Computed values

Task: estimate the DFT-r2SCAN result for a (100)-cut slab of NiCuO2 (ca. 7 Å thick, in the ordered crystal's own setting, outermost Cu sites occupied by Na).
Answer: magnetization M 0.12 μB per atom

Q: What does DFT (LDA) give for a (010)-cut slab of AlNiPt2Co2 (ca. 7 Å thick, in the ordered crystal's own setting, outermost Al sites occupied by Fe)?
A: The magnetization M is 0.97 μB per atom.

Task: estimate the DFT-HSE06 result for a (11-20)-oriented PdMnS2 surface (space group R-3m) (thickness t = 6.2 Å).
Answer: magnetization M 0.76 μB per atom

Q: What does DFT-PBEsol give for a (100)-oriented Pt2CoW surface (space group I4/mmm) (thickness t = 3.8 Å)?
A: The magnetization M is 0.23 μB per atom.

Task: estimate the HISS result for the (10-10) surface of MnHfF6 (space group R-3) (8.3 Å film).
Answer: magnetization M 0.62 μB per atom

Q: What does BLYP give for Fe4RhPd4 (space group I4/mmm)?
A: The magnetization M is 1.55 μB per atom.

Q: What does DFT-PBEsol give for Ag2PdCr (space group P4/mmm)?
A: The magnetization M is 1.06 μB per atom.

Task: estimate the DFT-HSE06 result for the (11-20) surface of TaVCrC2 (space group R3m) (5.9 Å film).
Answer: magnetization M 0.45 μB per atom

Q: What does DFT-r2SCAN give for the (0001) surface of Mn3Sn (space group P63/mmc) (4.2 Å film)?
A: The magnetization M is 2.65 μB per atom.

Task: estimate the DFT-PBEsol result for the (110) surface of TiAu2Cu (space group P4/mmm) (6.3 Å film) (remark: doubtful).
Answer: magnetization M 0.02 μB per atom

Task: estimate the DFT-PBEsol result for a (110)-oriented Al4CuCo2 surface (space group I4/mmm) (thickness t = 9.8 Å).
Answer: magnetization M 0.22 μB per atom

Task: estimate the DFT-PBEsol result for a (110)-cut slab of NiPtFe4 (~8 Å thick, indexed on the ordered crystal's axes).
Answer: magnetization M 2.03 μB per atom

Task: estimate the DFT-HSE06 result for the (101) surface of Ta5Fe (space group P4/mmm) (9.1 Å film).
Answer: magnetization M 0.20 μB per atom

Task: estimate the DFT-HSE06 result for Co2RuInC (space group Cmmm).
Answer: magnetization M 0.50 μB per atom

Q: What does DFT-r2SCAN give for a (11-20)-oriented CoFe3Mn3 surface (space group R3m) (thickness t = 6.1 Å) (remark: not the ground state)?
A: The magnetization M is 3.19 μB per atom.

Q: What does BEEF-vdW give for a (100)-oriented PdCoSi surface (space group P4/nmm) (thickness t = 10.5 Å)?
A: The magnetization M is 0.11 μB per atom.

Task: estimate the v2-sregTM result for Cu3AlCo3 (space group Cm).
Answer: magnetization M 0.72 μB per atom

Task: estimate the DFT (LDA) result for PtCo2 (space group I4/mmm).
Answer: magnetization M 1.20 μB per atom

Q: What does DFT (LDA) give for Co3Ni (space group Pm-3m)?
A: The magnetization M is 1.37 μB per atom.

Task: estimate the DFT-HSE06 result for Ni6PtPd3 (space group Pm) (remark: doubtful: the cells may be in different spin or electronic states, so their differences needn't come from the stated change).
Answer: magnetization M 0.73 μB per atom

Q: What does PBEsol+SOC give for PuOs2Si2 (space group I4/mmm)?
A: The magnetization M is 0.87 μB per atom.

Task: estimate the WC result for the (11-20) surface of CoAg2Cu3 (space group P-3m1) (8.0 Å film).
Answer: magnetization M 0.28 μB per atom

Q: What does r2SCAN+rVV10 give for a (100)-oriented AlCuCo surface (space group P21/m) (thickness t = 7.7 Å)?
A: The magnetization M is 0.57 μB per atom.

Task: estimate the DFT-r2SCAN result for a (010)-oriented Al5Co6Ta surface (space group Cmmm) (thickness t = 6.1 Å).
Answer: magnetization M 0.39 μB per atom